amorphous InGaZnO4 generated with a cooling rate of 270 K/ps, O atom (bonded to 1 In, 1 Ga and 2 Zn; 3.35 Å from the defect) at interstitial H (charge -1; as a hydroxyl; nearest metals Ga at 2.2 Å, In at 2.6 Å, In at 2.6 Å, Zn at 2.9 Å and In at 3.4 Å) by LAK on r2SCAN geometries (remark: such values missed their lab check; a learned potential made the glass; it may ionize in a larger cell; metals trap two of the electrons, and in HSE06 such forms are almost never as stable as charge +1) => quadrupole coupling C_Q of ¹⁷O -2.20 MHz